Calculated properties

Compound, Symmetry, Case, Theory, Remark, Result, experiment
perovskite KMgF3, Pm-3m, "neutral F vacancy, 40-atom cell, from the pure elements", PBE+D3, doubtful: it includes the strain energy of another functional's geometry, E_form 7.4 eV, -
AlInScN3, #156, "neutral Al on the In site, vs. pure elements, 24 atoms/cell", PBE, -, E_form -2.5 eV, -
Al5Ni2PtRu2, #123, "(110) surface, film thickness 6.4 Å", r²SCAN+rVV10, -, vacuum work function 4.8 eV, -
MoWSe3Te, #156, "Mo-site In (next to 6 Se), 25% In doping", LDA, -, calculated energy gap between occupied and unoccupied states 0.000 eV, -
GeSi3C3Sn, #8, "(010) surface, film thickness 6.9 Å", PBEsol, doubtful, vacuum work function 4.8 eV, -
CoCu2, I4/mmm, "(001) surface, 16.5 Å film", PBEsol, -, surface formation energy 1.9 J m⁻², -
B2S2Te, I41md, "As substituting for S, 1 in 12", LDA, doubtful, total spin moment per cell 0.032 Bohr magnetons; maximum local spin moment 0.008 Bohr magnetons, -
body-centered cubic K, -, "(001) surface, film thickness 13.0 Å", PBEsol, -, surface formation energy 0.1 J m⁻², "K (bcc, Im-3m): mean surface energy = 0.149 J/m²"
SnSSe, -, "F substituting for S in a sheet, 14.3% F", LDA, -, calculated max. energy gap near EF 0.851 eV; calculated energy gap between occupied and unoccupied states 0.000 eV, -
Ge2N2O, Cmc21, "(010) surface, 8.8 Å film", HSE06@PBE, -, calculated electronic band gap 2.9 eV, -
Sn3Pb3Ca2, #115, -, TPSS, doubtful, mean density of states in a window of roughly ±0.4 eV centred on EF 0.487 states/eV per atom, -
NiCoFe2, #123, "(110) surface, film thickness 4.1 Å", AM05, doubtful: it includes the strain energy of another functional's geometry, surface formation energy 2.6 J m⁻², -
BeCl2, #164, "two-dimensional crystal, 1L", HSE06, -, CBM depth below vacuum 1.2 eV, -
FeB-type MnB, Pnma, "(001) surface, 8.1 Å film", PBEsol, -, vacuum work function 4.9 eV, -
In2PAs, #160, "(11-20) surface, film thickness 8.6 Å", PET-OMAD-S (machine-learned potential), -, surface formation energy 0.6 J m⁻², -
Bi3Pt2Sb, #148, "(0001) surface, film thickness 4.0 Å", LDA, -, calculated electronic band gap 0.0 eV, -